{"formula": "Pnna GeAsSe(001) on P21/c TaON(100)", "xc": "r²SCAN+rVV10 with HSE06 band edges", "valence offset (film less substrate) [eV]": 1.32, "conduction offset (film less substrate) [eV]": 0.524}
{"formula": "Pm-3m TlBr(100) on Cmc21 SrBi2Ta2O9(100)", "xc": "r²SCAN+rVV10", "work of separation [J/m²]": 0.355, "shortest distance across [Å]": 2.72, "interface dipole [eV]": -0.892}
{"formula": "junction between InGaAs (In content 75%) and InAlAs (In content 75%), strained to InP (001)", "xc": "HSE06 with spin–orbit coupling", "electron barrier from the first layer into the second [eV]": 0.308, "hole barrier from the first layer into the second [eV]": 0.122, "calculated first layer's gap [eV]": 0.448, "calculated second layer's gap [eV]": 0.878}
{"formula": "rhombohedral PrAlO3(11-20)/orthorhombic Si2N2O(110) stack, coincidence cell 2", "xc": "r²SCAN+rVV10", "work of separation [J/m²]": 1.85, "shortest distance across [Å]": 1.67, "interface dipole [eV]": -0.667}
{"formula": "P-3m1 La2O3(01-11) on I-42d AgAlTe2(110)", "xc": "r²SCAN+rVV10 with HSE06 band edges", "valence offset (film less substrate) [eV]": -2.30, "conduction offset (film less substrate) [eV]": 1.01}
{"formula": "P-3m1 Nd2O2Se(01-11) on Fd-3m Si(100), fit 4", "xc": "r²SCAN+rVV10 with HSE06 band edges", "remark": "4f levels left out", "valence offset (film less substrate) [eV]": -1.51, "conduction offset (film less substrate) [eV]": 0.356}
{"formula": "amorphous Al2O3–RuZr interface", "xc": "r²SCAN with HSE06 band edges", "remark": "a learned potential made the glass; doubtful", "hole barrier [eV]": 4.70}
{"formula": "tetragonal V3S(110) contact to orthorhombic SrSi6N8(100)", "xc": "r²SCAN+rVV10 with HSE06 band edges", "remark": "this method failed a lab check: a barrier's change between two metals on one substrate", "electron barrier [eV]": 1.71, "hole barrier [eV]": 2.73}
{"formula": "R-3m NaYS2(0001) on P-1 In4Sn3O12(001)", "xc": "r²SCAN+rVV10", "work of separation [J/m²]": 0.866, "shortest distance across [Å]": 2.19, "interface dipole [eV]": -2.52}
{"formula": "hexagonal YGa2(10-11)/cubic Au(111) stack", "xc": "r²SCAN+rVV10", "work of separation [J/m²]": 2.43, "shortest distance across [Å]": 2.50, "contact potential [eV]": -1.08}
{"formula": "Hf4CN3", "sg": "R-3m", "xc": "r2SCAN", "formation energy [eV/atom]": -1.72}
{"formula": "La", "sg": "Im-3m", "xc": "r²SCAN+rVV10", "remark": "the magnetic order is undecided", "net magnetic moment [μB/atom]": 0.55}